First-principles data

HSE06+D3 run on triclinic AuBr3 (auric bromide) (P-1) finished: theoretical Eg (direct) = 1.901 eV
r²SCAN run on NbV5 (P-3m1) (remark: doubtful) finished: ρab (phonon-limited, 300 K) = 50.70 μΩ-cm, 300 K lattice-scattering resistivity along c = 44.71 μΩ-cm, electron-phonon mass enhancement parameter λ = 1.488, mean free path le of conduction electrons at 300 K = 1.340 nm